First-principles data

BiSbSe3 [No. 160], freestanding sheet, 1 layer thick by PET-OMAD-S+D3(BJ) (machine-learned potential) -> formation energy -0.20 eV per atom
GaAlAs2 [Cm] by LDA (remark: doubtful: it includes the strain energy of another functional's geometry) -> formation energy -0.40 eV per atom
TaZrS4 [No. 10] by PET-MAD-S 1.6 (machine-learned potential) (remark: doubtful: it includes the strain energy of another functional's geometry) -> formation energy -1.47 eV per atom
In2Al3As2P3 [No. 8] by PBEsol -> formation energy -0.38 eV per atom
WC-type MoN [P-6m2] by LDA (remark: doubtful: it includes the strain energy of another functional's geometry) -> formation energy -0.95 eV per atom; vs experimental value: MoN (phase not stated): formation enthalpy = -70 kJ/mol, or -0.363 eV/atom
TaNb5N6 [P-62m] by PBE (remark: doubtful: it includes the strain energy of another functional's geometry) -> formation energy -1.13 eV per atom
MoReS4 [No. 12], freestanding sheet, 1 layer thick by LDA -> formation energy -0.80 eV per atom
Zn3AlGaO6 [No. 6] by LDA -> formation energy -2.10 eV per atom
PtAgCuZn [No. 25] by optB88-vdW (remark: doubtful: it includes the strain energy of another functional's geometry) -> formation energy -0.10 eV per atom
MgTiB4 [No. 191] by LDA -> formation energy -0.63 eV per atom
RuPt4 [No. 71] by PET-OMat-S (machine-learned potential) -> formation energy 0.00 eV per atom
HfZrBr4Cl4 [No. 3] by LDA (remark: doubtful: it includes the strain energy of another functional's geometry) -> formation energy -1.87 eV per atom
RbC2N3 [No. 57] by PET-MAD-S 1.6 (machine-learned potential) -> formation energy -0.19 eV per atom
ScAlGa2O6 [No. 146] by PBE (remark: doubtful: it includes the strain energy of another functional's geometry) -> formation energy -2.48 eV per atom
MgPbHfTiO6 [R3m] by PBE -> formation energy -2.59 eV per atom
Ba2PbAs2O8 [P1] by SevenNet-0 (machine-learned potential) -> formation energy -1.99 eV per atom
InGaScAlO6 [No. 8] by MACE-MPA-0 (machine-learned potential) -> formation energy -2.64 eV per atom
In4PAs2Sb [No. 65] by PBEsol -> formation energy -0.03 eV per atom
CuCd2ScS4 [No. 121] by PBE -> formation energy -0.90 eV per atom
Ru2RhPt [No. 25] by PBE (remark: doubtful: it includes the strain energy of another functional's geometry) -> formation energy 0.08 eV per atom
TiZr3S8 [R-3m] by SCAN (remark: doubtful: it includes the strain energy of another functional's geometry) -> formation energy -1.71 eV per atom
chromium(III) telluride [No. 148] by PBEsol -> formation energy -0.13 eV per atom
Ca3SiO [No. 74] by PBE+D3(BJ) (remark: doubtful: it includes the strain energy of another functional's geometry) -> formation energy -1.56 eV per atom
ZrSn2Se6, freestanding sheet by WC (remark: doubtful: it includes the strain energy of another functional's geometry) -> formation energy -0.62 eV per atom